First-principles data

Task: estimate the PBEsol on r2SCAN+rVV10 geometries result for a freestanding (011)-oriented ZrO2 thin film 8 cation layers thick, cut from the ferroelectric orthorhombic Pca2_1 phase (polar axis c, with 1 H2O taken up on each face and 1 × (H⁺ taken off on the positive face and H⁺ added on the negative face) per 38 Å² cell) (remark: not checked against measurements; rough, as the bare film leaves this phase).
Answer: energy change from the bare film (per cell, taking up H2O, negative if favorable) -2.186 eV

Task: estimate the r2SCAN on r2SCAN+rVV10 geometries result for a free-standing (100) slab of tetragonal (P42/nmc) Hf0.5Zr0.5O2 with 8 cation layers (indexed on a 3.6 × 3.6 × 5.2 Å cell, Hf and Zr in alternate planes, with 1 × (O replaced by 2 F) on each face per 37 Å² cell) (remark: not checked against measurements; it may have no barrier to the lower form; rough, as the bare film leaves this phase; only metastable).
Answer: energy change from the bare film (per O replaced by 2 F, taking up HF and giving off H2O, negative if favorable) -2.429 eV

Q: What does r2SCAN+rVV10 give for a freestanding (011)-oriented HfO2 thin film 8 cation layers thick, cut from the ferroelectric orthorhombic Pca2_1 phase (polar axis c, with 3 × (O replaced by 2 F) on each face per 37 Å² cell) (remark: not checked against measurements; includes the effect of the field from its faces' net charge; rough, as the bare film leaves this phase)?
A: The energy change from the bare film (per O replaced by 2 F, taking up HF and giving off H2O, negative if favorable) is -1.869 eV.